Compound; Space group; Method; Remark; Result
LaTiNO2; Pmma; mBJ; doubtful: the result may have an error that comes from the set-up or the analysis; effective mass of electrons 0.71 m_e
Cu5Ge; R32; MACE-MPA-0 (machine-learned potential); -; incompressibility 126 GPa